Simulation summary

When Ga5 Lu1 Nd2 O12 [I4₁/acd] (U: 5, valence: 3, element: Nd) is calculated with r2SCAN+U, with Nd³⁺ and U = 5 eV, the top of the occupied 4f states (r2SCAN+U) is -1.7 eV and the position of the lowest unoccupied 4f level (r2SCAN+U) is 5.4 eV.
We ran r2SCAN+U, with Gd³⁺ and U = 5 eV on Al1 Gd1 Nb2 O6 [C2/m] (U: 5, valence: 3) and found that its top of the occupied 4f states (r2SCAN+U) is -8.0 eV and its position of the lowest unoccupied 4f level (r2SCAN+U) is 3.8 eV.